DFT results

## Br1 Lu1 S1 [Pmmn], I(S) defect, 1/8 substitution
r2SCAN+rVV10 results
substitution energy: 2.59 eV

## As2 Hf1 Ni2 [P-3m1], Co(Ni) defect, 1/12 substitution
PBEsol results
substitution energy: 0.30 eV

## Mg1 Te4 Zn3 [Amm2], Ag(Zn) defect (site 2 of 2), 1/12 substitution
r2SCAN results
substitution energy: 1.46 eV

## Al2 Co1 Ir2 Ti2 V1 [P-4m2], Zn(Al) defect, 1/8 substitution
r2SCAN results
substitution energy: 1.19 eV

## Br3 In1 Sn1 [R3c], Cd(In) defect, 1/6 substitution
PBEsol results
substitution energy: 1.12 eV

## HfV3O8 [Pmmm], Fe substituting for V (site 1 of 3), 1 in 9
r2SCAN+rVV10 results
remark: doubtful: it includes the strain energy of another functional's geometry
substitution energy: 3.28 eV

## In2 N8 Sc3 Y3 [Pm], Ge(In) defect (site 1 of 2), 1/4 substitution
PBEsol results
substitution energy: 0.87 eV

## InGa5Al2N8 [C222], P substituting for N (next to 1 Al, 2 Ga and 1 In), 1 in 16
r2SCAN+rVV10 results
substitution energy: 2.60 eV